Calculated properties

Li2TaNbO6 in R-3, (11-20) surface, 5.2 Å film
functional: r2SCAN+D3(BJ)-ATM
ionization energy: 7.20 eV

ordered W0.5Mo0.5(110) surface in P4/mmm, 4.5 Å thin film
functional: EAM (force field)
surface energy: 2.35 J/m2

demicheleite-(Cl) (BiSCl) in Pnma, substitutional P impurity at the S site (P_S), 25% P doping
functional: r2SCAN+D3(BJ)
lattice constant a: 8.058 Å
lattice constant b: 4.000 Å
lattice constant c: 9.577 Å
mean distance from the doped site to its 3 nearest neighbours: 2.671 Å
change in volume per atom: -0.262 %

magnesium sulfide (MgS) in P63mc, (10-10) facet, 6.9 Å thin film
functional: LDA
mean distance to the nearest neighbour: 2.354 Å
distance between the film's outermost nuclei: 6.676 Å
shortest distance between two atoms: 2.313 Å

O3-type RuNaO2
functional: PW91
largest spin moment on one atom: 0.727 μB

filled skutterudite Os4LaP12, substitutional As impurity at the P site (As_P), 1/24 substitution
functional: TPSS
remark: doubtful: it includes the strain energy of another functional's geometry
substitution energy: 0.50 eV

ordered In0.5Ga0.5S in P-3m1, neutral Ga on the In site (Ga_In), +0.75% biaxial strain in the (0001) plane, 32-atom supercell
functional: HSE06@PBE
computed widest gap near the Fermi level: 1.677 eV
computed gap between filled and empty levels: 1.677 eV

ferroelectric TaLiO3 in R3c
functional: RPBE
computed band gap: 3.60 eV
lab value: band gap = 4.8 eV